- monoclinic hafnium oxide (space group P2₁/c), F_O-F_O, charge -1, spin 1/2, on the O site with 3 Hf at a mean 2.08 Å and the O site with 3 Hf at a mean 2.08 Å, about C1 symmetry, nucleus: O with 3 Hf at 2.02 to 2.09 Å, 3.64 Å from the atom with the most spin: HSE isotropic hyperfine interaction with the oxygen-17 nucleus -13.1 MHz, anisotropic part b of the ¹⁷O hyperfine interaction (A∥ = a_iso + 2b) -4.83 MHz, oxygen-17 quadrupole coupling constant (QCC) 1.01 MHz, ηQ 0.33, Voronoi spin population of the atom 0.062 electrons, Ns↑ − Ns↓ in the atom's PAW sphere 0.002 electrons
- α-quartz SiO2 (space group P3221), Mg on Si's site next to interstitial F, charge -2, spin 1/2, about C1 symmetry, nucleus: O with 2 Si at 1.59 to 1.69 Å, 2.34 Å from the atom with the most spin: HSE isotropic hyperfine interaction with the oxygen-17 nucleus -11.6 MHz, anisotropic part b of the ¹⁷O hyperfine interaction (A∥ = a_iso + 2b) -9.81 MHz, oxygen-17 quadrupole coupling constant (QCC) -4.69 MHz, ηQ 0.27, Voronoi spin population of the atom 0.050 electrons, Ns↑ − Ns↓ in the atom's PAW sphere 0.002 electrons